DFT results

- tetragonal MgGeAs2 in I-42d: DFT (r2SCAN) unit-cell edge length a 5.962 angstrom, unit-cell parameter c 11.09 angstrom
- orthorhombic BeSiN2 in Pna21, As substituting for Si, 1 in 8: DFT (r2SCAN) computed maximum bandgap in the neighbourhood of the Fermi energy 3.048 eV, computed energy gap between occupied and unoccupied states 0.965 eV
- Hf3Sn2S2Se8 in P-3m1: HSE06+D3(BJ) computed maximum bandgap in the neighbourhood of the Fermi energy 0.812 eV, computed energy gap between occupied and unoccupied states 0.812 eV
- Sc2SiS, film, in (11-20) orientation,, approx. thickness: 7 Å, orientation: {110} (parent cubic basis), substitution: Ga for outermost Sc: DFT (PBEsol) DOS near EF (about ±0.2 eV) 0.355 states/eV per atom
- monoclinic Ag2HgSiSeTe3(010) in Cm, film 13.1 angstroms in thickness: hybrid DFT (HSE06) E_surf 0.27 J m⁻²
- Sc2Ag3Ga2 in Cmmm, (100) surface, 10.3 Å film: DFT (r2SCAN) E_surf 1.18 J m⁻²
- hexagonal ScMnPb in P-62m: DFT (r2SCAN) magnetic moment per atom 1.04 μ_B/atom
- orthorhombic TiBi2(100) in Fddd, film 8.6 angstroms in thickness: r²SCAN+SOC computed energy gap 0.00 eV
- tetragonal CrRh(110) in P4/mmm, film 5.5 angstroms in thickness: r²SCAN+rVV10 DOS near EF (about ±0.2 eV) 1.271 states/eV per atom, spin polarisation near the Fermi level 50.16 %, highest spin moment of any atom 3.669 μB
- fluorite-type PtSn2, Ga-on-Pt substitution, 1 out of 8: DFT (PBEsol) (remark: doubtful) DOS near EF (about ±0.4 eV) 0.447 states/eV per atom
- rhombohedral KSnF3(10-11) in R-3, film 5.3 angstroms in thickness: DFT (r2SCAN) E_surf 0.29 J m⁻²
- orthorhombic RhPd2Cu5 in Fmmm, Zn-on-Rh substitution, 1 out of 4: DFT (r2SCAN) DOS near EF (about ±0.4 eV) 0.643 states/eV per atom
- monoclinic ZrPtSe2Te2 in Cm, atomically thin sheet, 2-layer stack: HSE06+D3(BJ) (remark: doubtful) CBM depth below vacuum 4.78 eV
- monoclinic Sr2SnI6 in C2/m, atomically thin sheet, 2-layer stack: optB86b-vdW E_vac − E_VBM 6.24 eV
- tetragonal RaMnSbF in P4/nmm: DFT (PBEsol) (remark: not the ground state) isotropic aggregate VS 1.511 km/s, Debye temperature ΘD from the average sound velocity 173.9 K
- orthorhombic Sr2PtH6 in Cmce: DFT (PBEsol) V/N 11.6 A^3/atom
- monoclinic CuZnP2O7 in C2: r²SCAN+rVV10 highest spin moment of any atom 0.740 μB
- triclinic In2Al2AsSb3(010) in P1, film 6.6 angstroms in thickness: hybrid DFT (HSE06) avg. NN distance rNN 2.611 angstrom, vertical distance between the film's topmost and bottommost nuclei 5.138 angstrom, shortest nearest-neighbor distance 2.464 angstrom
- tetragonal Bi2O2Te in I4/mmm, Ga-on-Bi substitution, 1 out of 10: hybrid DFT (HSE06) DOS near EF (about ±0.4 eV) 0.019 states/eV per atom
- hexagonal Mg14CrGa in P-6m2, neutral Ga interstitial, 32-atom supercell, referenced to the pure elements: hybrid DFT (HSE06) (remark: doubtful: it includes the strain energy of another functional's geometry) ΔEf 1.61 eV
- Hf4RuZn3 in P4/mmm, (110) surface, 4.6 Å film: PET-OMAD-S (machine-learned potential) E_surf 1.82 J m⁻²
- trigonal Hf3ZrS2Se6 in P3m1, N-on-S substitution (site 1 of 2), 1 out of 8: r²SCAN+D3(BJ) unit-cell edge length a 3.716 angstrom, unit-cell parameter c 24.27 angstrom, average distance from the dopant site to its 3 nearest neighbors 2.070 angstrom, lattice volume change on a per-atom basis -1.771 %
- tetragonal CoNi2Cu2Al5 in P4mm: r²SCAN+rVV10 (remark: doubtful) spin polarisation near the Fermi level -3.34 %
- CoPtNi2Al4 in P4mm, Ir substituting for Co, 1 in 4: DFT (PBEsol) energy of substitution -0.65 eV
- tetragonal NbPt12Zn3 in P4/mmm, Au-on-Pt substitution (site 1 of 5), 1 out of 24: DFT (r2SCAN) unit-cell edge length a 3.935 angstrom, unit-cell parameter c 15.55 angstrom, average distance from the dopant site to its 12 nearest neighbors 2.782 angstrom, lattice volume change on a per-atom basis 0.457 %
- tetragonal Lu2Si2O7 in P41212, neutral Si vacancy defect, 44-atom supercell: hybrid DFT (HSE06) average outward breathing displacement of the defect's nearest neighbours -0.195 angstrom, maximum host-atom displacement 1.428 angstrom
- Sc4Rh2AuCu in R-3m, (10-10) surface, 6.6 Å film: rev-vdW-DF2 (remark: doubtful: it includes the strain energy of another functional's geometry) E_surf 1.66 J m⁻²
- triclinic SrPb2O2Br2 in P-1: rev-vdW-DF2 V/N 25.8 A^3/atom
- LiBeSb in P4/nmm: DD-RSH-CAM computed energy gap 1.06 eV
- cubic Laves phase LaAl2 in Fd-3m, Ga substituting for Al, 1 in 16: hybrid DFT (HSE06) energy of substitution -0.17 eV
- Hf2Co3Ge in P63/mmc, (10-10) surface, 4.3 Å film: hybrid DFT (HSE06) (remark: doubtful: it includes the strain energy of another functional's geometry) E_surf 2.49 J m⁻²
- monoclinic Hf2PtAu in P21/m: hybrid DFT (HSE06) (remark: doubtful: it includes the strain energy of another functional's geometry) formation energy per atom -0.90 eV atom⁻¹